{"compound": "chalcopyrite CuInSe2", "space_group": "I-42d", "method": "r2SCAN+rVV10", "density [g/cm³]": 5.77, "energy above competing phases [meV/atom]": -32, "cohesive energy [eV/atom]": 3.58, "measured": "density = 5.77 g/cm³ (chalcopyrite), cohesive energy = 3.239 eV per atom (mass spectrometry)"}
{"compound": "1 µm AlInP2 film with a doping density of 1 × 10^15 cm^-3", "method": "VASP (PBE)", "breakdown voltage [V]": 58.8, "log10 of the tunnelling current at breakdown [A/cm²]": -15.9, "field at which holes ionise 10⁴ times per cm [MV/cm]": 0.617}
{"compound": "TiC on 14 monolayers of aluminum nitride on GaN at a strain of +0% with indium in channel monolayer 2", "method": "Our DFT code (LDA)", "remark": "planes in order from the GaN", "sheet density [10¹²/cm²]": 28.9, "least buckling of a nitride plane [Å]": 0.54, "depth of the electron gas [Å]": 3.42, "subband splitting [eV]": 0.854}
{"compound": "ZrMnP", "space_group": "Pnma", "method": "DFT-r2SCAN", "formation energy [eV/atom]": -1.10}
{"compound": "Sr2MnSbO6", "space_group": "I4/m", "method": "r2SCAN+U", "volume [Å³/atom]": 12.5}
{"compound": "B1 ThAs", "method": "DFT-r2SCAN", "formation energy [eV/atom]": -1.60}
{"compound": "doped InP (3e16 cm⁻³, 1.4 µm thick)", "method": "VASP (mBJ)", "breakdown voltage [V]": 54.2, "log10 of the tunnelling current at breakdown [A/cm²]": -13.3, "electrons' ionisation threshold [eV]": 3.29, "electrons' drift velocity at breakdown [10⁷ cm/s]": 0.533, "field at which holes ionise 10⁴ times per cm [MV/cm]": 0.437}
{"compound": "La4In", "space_group": "I4/m", "system": "(121)-oriented surface", "method": "r2SCAN+rVV10", "surface energy [J/m2]": 0.91}
{"compound": "double perovskite Ba2YSbO6", "space_group": "Fm-3m", "system": "ion: Cu, by: interstitial, directions: 1", "method": "r2SCAN (on a learned potential's structures, which DFT didn't relax again where its forces were small, with any size correction from that potential's own relaxations)", "migration barrier for interstitial Cu [eV]": 1.34}
{"compound": "CsMgCl3", "space_group": "P63/mmc", "method": "r2SCAN+rVV10", "formation energy [eV/atom]": -2.35}
{"compound": "AcGaGe", "space_group": "P3m1", "method": "DFT-r2SCAN", "formation energy [eV/atom]": -0.79}
{"compound": "MnClF", "space_group": "R-3m", "method": "r2SCAN+rVV10", "density [g/cm³]": 3.58, "energy above competing phases [meV/atom]": 24, "cohesive energy [eV/atom]": 4.15}